When TaZr3C2N2 in #166 is calculated with PBEsol, the density of states within about 0.4 eV of the Fermi level is 0.297 states/eV per atom.

When the Ti-Co-Ga-Al compound Ti2Co4GaAl in #123 is calculated with r²SCAN, the density of states within about 0.4 eV of the Fermi level is 0.381 states/eV per atom, the spin polarisation near the Fermi level is 71.22 % and the largest spin moment on one atom is 0.811 μB.

When La6In2O (lanthanum indium oxide) in #225 is calculated with r²SCAN, the density of states within about 0.4 eV of the Fermi level is 0.994 states/eV per atom.

When the Y-Au-Al compound Y3Au2Al7 in #166 is calculated with WC, the density of states within about 0.4 eV of the Fermi level is 0.382 states/eV per atom.

We ran HLE17 on a neutral Mn-on-Cr antisite in CrMn2Ga in Fm-3m (32-atom cell) (remark: doubtful: the run may have ended in a false, metastable or unconverged electronic or spin state) and found that its density of states within about 0.4 eV of the Fermi level is 0.840 states/eV per atom, its spin polarisation near the Fermi level is -44.83 %, its net spin moment of the cell is 30.51 μB and its largest spin moment on one atom is 3.511 μB.

We ran SOGGA on neutral C at an interstitial site (C_i) in Nb-W-Mo compound NbW2Mo8 in #12 (33-atom supercell) and found that its density of states within about 0.4 eV of the Fermi level is 0.594 states/eV per atom.

When a Ti substitutional on Zr (TiZr) (site 1 of 2) in HfZr4N5 (hafnium zirconium nitride) in #139 (25% Ti-doped) is calculated with revTPSS, the density of states within about 0.4 eV of the Fermi level is 0.362 states/eV per atom.

When the neutral Au vacancy (VAu) (site 1 of 3) in Ca-Au-Zn compound CaAu6Zn6 in #12 (26-atom supercell) is calculated with PBEsol, the density of states within about 0.4 eV of the Fermi level is 0.308 states/eV per atom.

When a neutral Zn-on-Co antisite in Co2ZnSn4 in R-3m (28-atom cell) is calculated with LDA, the density of states within about 0.4 eV of the Fermi level is 0.508 states/eV per atom.

We ran EV93 on the neutral Ti vacancy (VTi) in Sr2TiTaO6 (strontium titanium tantalum oxide) in #225 (40-atom supercell) and found that its density of states within about 0.4 eV of the Fermi level is 0.001 states/eV per atom.

We ran WC on SrRhIrGe2 in I-4m2 and found that its density of states within about 0.4 eV of the Fermi level is 0.326 states/eV per atom.

When the Mo-Mn-Fe-Al compound MoMnFeAl in #216 is calculated with OFR2, the density of states within about 0.4 eV of the Fermi level is 0.575 states/eV per atom.

When an Y substitutional on Zr (YZr) in Zr-Ir-In compound ZrIr2In in #123 (site fraction 1/8) is calculated with r²SCAN, the density of states within about 0.4 eV of the Fermi level is 0.334 states/eV per atom.

When the neutral Ti vacancy (VTi) (6-fold site) in Ti3Nb3Si4 (titanium niobium silicide) in #38 (30-atom supercell) is calculated with r²SCAN, the density of states within about 0.4 eV of the Fermi level is 0.511 states/eV per atom.

When a Fe substitutional on Ir (FeIr) in MgIrP (magnesium iridium phosphide) in #14 (site fraction 1/8) is calculated with HSE06, the density of states within about 0.4 eV of the Fermi level is 0.194 states/eV per atom.

We ran r²SCAN-L on a Hf substitutional on Nb (HfNb) (next to 3 C and 3 N) in MoNb2CN2 in #156 (site fraction 1/8) and found that its density of states within about 0.4 eV of the Fermi level is 0.261 states/eV per atom.

We ran MN12-L on the neutral Al vacancy (VAl) in Pt-Zn-Al compound PtZn2Al in #194 (32-atom supercell) and found that its density of states within about 0.4 eV of the Fermi level is 0.262 states/eV per atom.

When Zr10Ga6N (zirconium gallium nitride) in #162 is calculated with HSE06, the density of states within about 0.4 eV of the Fermi level is 0.596 states/eV per atom.

We ran PBEsol on the Mg-Zr-Co compound MgZrCo4 in #216 and found that its density of states within about 0.4 eV of the Fermi level is 1.212 states/eV per atom, its spin polarisation near the Fermi level is -42.66 % and its largest spin moment on one atom is 0.888 μB.

We ran r²SCAN+SOC on Al substituting for In in Ti2InN in R-3m (1 in 7) and found that its density of states within about 0.4 eV of the Fermi level is 0.531 states/eV per atom.

When an Y substitutional on Sr (YSr) (site 1 of 2) in Sr3SbO6 in #148 (site fraction 1/12) is calculated with r²SCAN, the density of states within about 0.4 eV of the Fermi level is 0.717 states/eV per atom.

We ran SCAN+rVV10 on Zr5BN4 in #87 and found that its density of states within about 0.4 eV of the Fermi level is 0.269 states/eV per atom.

We ran HSE12 on TiTa2Si2 (titanium tantalum silicide) in #127 and found that its density of states within about 0.4 eV of the Fermi level is 0.199 states/eV per atom.

When the neutral Cl vacancy (Vac_Cl) in MgInVCl6 (magnesium indium vanadium chloride) in #149 (27-atom supercell) is calculated with r²SCAN+rVV10, the density of states within about 0.4 eV of the Fermi level is 0.202 states/eV per atom, the spin polarisation near the Fermi level is 99.03 %, the net spin moment of the cell is 7 μB and the largest spin moment on one atom is 2.163 μB.